First-principles data

r2SCAN+rVV10 predicts that the reaction HCOOH → O2CH* + H* (by O-H scission, opening one of the surface's Si-O bonds) on methylated amorphous SiO2 (a model of SiOCH), with 2.8 Si-CH3 and 1.4 OH per nm² (1.45 nm² cell) (remark: this method missed its lab check on barriers; one patch of a glass that a learned potential made; the slab may have a lower form) has a surface reaction barrier starting from the adsorbed state of 1.66 eV and a TS energy relative to separated reactants of 0.87 eV.
ωB97M-V//r2SCAN+rVV10 gives the reaction BH3(g) + H* → BH2* + H2(g) (exchange with a surface group; the two bonds swap partners) at a surface Si atom on Si(001)-(2×1):H at an in-plane strain of +3.0% (2.51 nm² simulation cell) (remark: not checked against measurements; a higher saddle may lie on the way; the saddle covers only a later part of the step) a barrier height referenced to the adsorbed state of 0.73 eV, a transition state energy with respect to the isolated reactants of 0.03 eV, a barrier for the back reaction of the adsorbed products of 0.04 eV and an overall reaction barrier, maximum energy rise from any state to a subsequent state, including product desorption of 0.75 eV.